Calculated properties

DFT-HSE06 predicts that the Mg-Mg pair (Mg_Ga–Mg_Ga) in beta-Ga₂O₃ (charge +1, spin 3/2, on the Ga site with 6 O at a mean 2.00 Å and the Ga site with 6 O at a mean 2.00 Å, about C1 symmetry, nucleus: Ga with 4 O at 1.80 to 1.91 Å, 1.91 Å from the atom with the most spin) has a quadrupole coupling eQVzz/h of ⁶⁹Ga of 30.7 MHz, a field-gradient asymmetry η of 0.32, a net spin on the atom (in its Voronoi cell) of -0.005 electrons, a net s spin on the atom (in its PAW sphere) of -0.005 electrons, a net p spin on the atom (in its PAW sphere) of -0.010 electrons and a net d spin on the atom (in its PAW sphere) of 0.006 electrons.
PBEsol on HSE06 geometries predicts that the As-Li pair (As_N–Li_Ga) in GaN (charge -1, spin 1/2, about C3v symmetry, nucleus: Ga with 3 N at 1.93 to 1.95 Å and 1 As at 2.30 Å, 2.3 Å from the atom with the most spin, mean of 3 alike) has a quadrupole coupling eQVzz/h of ⁶⁹Ga of -6.97 MHz and a net spin on the atom (in its Voronoi cell) of 0.025 electrons.